Computed values

vdW-DF-cx predicts that C14 ZrMn2 (moments aligned ferromagnetically) has a net moment of 0.3 μB/atom.

MACE-MPA-0 (machine-learned potential) gives La2HfN2Te2 (space group P-6m2) (remark: without LO-TO splitting) a top optical phonon of 479 cm-1.

r2SCAN+D3(BJ) gives TaSn2ReS8 (space group P2/m) a density of states within about 0.4 eV of the Fermi level of 0.484 states/eV per atom.

CHGNet 0.3.0 (machine-learned potential) predicts that ordered In0.5Ga0.25Sc0.25N (space group I-4) (+1.6% (100) biaxial strain) has a volume of 15 Å³/atom.

SevenNet-0 (machine-learned potential) gives lead hafnium oxide (space group I4/m) an energy relative to the Pm-3m structure of 13.57 meV/atom.

PBE+U gives Pb2ZrCrO6 (space group Pmm2) a volume of 14 Å³/atom.

PBEsol predicts that ordered AlAs0.5Sb0.5 (space group Cm) (-1.6% (100) biaxial strain) has a volume of 25 Å³/atom.

PBEsol predicts that KYCo2O6 (space group P4/mmm) has a net moment of 0.4 μB/atom.

PBE gives ordered CdS0.5Te0.5 (space group P3m1) a lowest optical phonon at the zone centre (negative if imaginary) of 30.52 cm⁻¹.

HSE06 predicts that ScB3N4 (space group Amm2) has a theoretical band gap of 1.4 eV.

PBE predicts that Li2ZrTeO6 (space group R3) (-1.6% (0001) biaxial strain) (remark: without LO-TO splitting) has a top optical phonon of 776 cm-1.

r2SCAN gives calcium difluoride (space group P4_2/mnm) (+3.6% (001) biaxial strain) an energy relative to the unstrained cell of 11.61 meV/atom and a mean in-plane stress, positive in tension of 3.624 GPa.

PET-MAD-S 1.6+D3(BJ) (machine-learned potential) gives In3Ga2AlP6 (space group P3m1) (-2.4% (0001) biaxial strain) an energy relative to the unstrained cell of 13.54 meV/atom and a mean in-plane stress, positive in tension of -4.097 GPa.

GFN1-xTB (tight binding) predicts that ordered Ga0.5Al0.5P (space group P-4m2) has an elastic constant C44 of 46.11 GPa.

PBEsol predicts that Sc2Ta2Al3 (space group P6/mmm) (-1% (0001) biaxial strain) has a theoretical band gap of 0.0 eV.

PET-OMat-S (machine-learned potential) gives CoAl5 (space group P2/m) (+2% biaxial strain in the (001) plane) a volume of 15 Å³/atom.